At the r2SCAN with semicore states level, a Ga atom (bonded to 6 O at 1.92 to 2.14 Å) in InGaZnO4 (amorphous) (defect-free, melt-quenched sample 5) (remark: such values missed their lab check; a learned potential made the glass) shows a ⁷¹Ga quadrupole coupling constant (C_Q) of -9.8 MHz. According to r2SCAN, a Ga atom (bonded to 4 O at 1.85 to 1.91 Å) in Ga2O3 (amorphous) (defect-free, melt-quenched sample 4) (remark: such values missed their lab check; a learned potential made the glass) has a ⁷¹Ga quadrupole coupling constant (C_Q) of -9.3 MHz and a η_Q of 0.77.